Computed values

hexagonal Fe3Mo(0001) slab (space group P63/mmc), t_film = 6.1 Å by PBEsol => average distance from each atom to its closest neighbor 2.473 Å, geometric slab thickness excluding atomic radii 4.072 Å, minimum interatomic distance 2.441 Å